Q: What does rev-vdW-DF2 on r²SCAN+rVV10 geometries give for the reaction Si-CH3 + H2S → Si-SH + CH4 of one molecule with one Si-CH3 bond in porous carbon-doped oxide (SiCOH) with a methyl-to-silicon ratio of 2:3 (Si27C18O45H54 supercell) (at one 1.84 Å bond picked as typical, with the attacked Si bonded to O at 1.62, O at 1.62, O at 1.64 and C at 1.84 Å, and the leaving C to H at 1.09, H at 1.09, H at 1.09 and Si at 1.84 Å at angles of 111°, 111° and 111° to the bond) (remark: not checked against measurements; the glass is a bond-switching model)?
A: The energy of the unreacted molecule adjacent to the bond vs. the isolated molecule and guest-free glass is -0.30 eV.